1. MgScAlO4 in R3m: r2SCAN+rVV10 energy separation to the next conduction band at the CBM 0.44 eV, minimum energy spacing between the highest and second-highest valence bands near the band edge 0.19 eV, effective hole mass mh* along the direction of smallest mass 2.14 m_e, highest hole effective mass in any crystal direction 3.02 m_e, absolute VBM offset between spin channels 0.00 eV, VB1–VB2 splitting at the VBM 0.86 eV
2. ZrCu2Si2 in I4/mmm: r2SCAN meta-GGA formation energy from the elements -0.50 eV atom⁻¹
3. Ti6AlC4 in Cmcm: r2SCAN meta-GGA bulk modulus K 191 GPa
4. BaSrZnWO6(100) in F-43m, atoms: as cut: r2SCAN+rVV10 semilocal ionization energy 3.07 eV, EA (semi-local DFT) -0.26 eV
5. TiAsTe in Immm: r2SCAN meta-GGA density ρ 6.83 g/cm^3, ΔE vs. competing phases 14 meV per atom, cohesive energy per atom 4.03 eV atom⁻¹, N(EF) 0.12 per eV per atom
6. Sc2ZrAg in Fm-3m: r2SCAN meta-GGA formation energy from the elements 0.05 eV atom⁻¹
7. RbCuO2 in Cmcm: HSE06 hybrid DFT calculated Eg (direct) 3.42 eV, bandgap calculated with spin–orbit coupling (SOC) 3.02 eV
8. CuZn2GaTe4 in I-42m: HSEsol calculated Eg (direct) 1.74 eV, bandgap calculated with spin–orbit coupling (SOC) 1.48 eV, density ρ 5.89 g/cm^3, ΔE vs. competing phases 3 meV per atom
9. LiScO2 in I41/amd, (001) surface: r2SCAN meta-GGA ionisation energy 5.02 eV
10. CsHgScTe3(010) in Cmcm: r2SCAN+rVV10 surface energy σ 0.32 J m-2
11. BaGaF5 in P2_12_12_1: a fit to the RPA's screening (on r2SCAN's bands) range-separation parameter μ 1.45 Å⁻¹
12. MoCd8Zn7Si16P32 in I-4: HSE06 hybrid DFT calculated Eg 1.34 eV
13. CuHg2AlTe4 in I-4: the study of doping limits (r2SCAN+rVV10, against HSE06's band edges) E_pin(p-type) − E_VBM 0.04 eV, n-type pinning energy below the CBM 0.35 eV
14. In3AlO6(21-34) in R-3: HSE06, as a correction to r2SCAN electron affinity χ calculated with HSE06 3.63 eV, HSE06 ionisation potential (IP) for the lowest-energy facet 7.01 eV
15. Li2Ca3Zn2P4(0001) in P-3m1: RPBE ΔE_H (RPBE) 1.29 eV
16. Ta4Ru(211) in I4/m: r2SCAN+rVV10 electron work function 3.84 eV
17. MgHg4S5 in I-4m2, (100) surface: r2SCAN+rVV10 surface energy σ 0.44 J m-2
18. thortveitite (scandium pyrosilicate) in C2/m: HSE06 hybrid DFT ε_inf 3.16, lowest optical phonon frequency at Γ 144 1/cm, wavenumber of the highest vibrational mode at the Brillouin zone center with TO–LO splitting 1232 1/cm
19. Sr2GdCu3O7 in Pmmm: r2SCAN+U cell volume per atom 12.7 Å3/atom
20. BiIn2AsS6 in P2_1: r2SCAN+rVV10 density ρ 5.03 g/cm^3, ΔE vs. competing phases 43 meV per atom, cohesive energy per atom 3.42 eV atom⁻¹
21. lithium nitrate (LiNO3) in R-3c: HSE06 hybrid DFT B (HSE06) 41 GPa, modulus of rigidity from HSE06 25 GPa, Young's modulus calculated with HSE06 63 GPa; vs experimental value: bulk modulus 40 GPa
22. RbNaS in P4/nmm: HSE06 hybrid DFT calculated Eg 3.38 eV
23. Zn2TeSe in R3m, Ag(i) center: r2SCAN+rVV10 (remark: may include the filling of a band) Ag–host binding energy for a single guest atom -2.31 eV
24. chalcopyrite CdSnP2 in I-42d, (110) surface, slab: large: the study of adsorption in HSE06+D4 (starting from r2SCAN+rVV10's structures) CO adsorption energy (HSE06+D4) -0.75 eV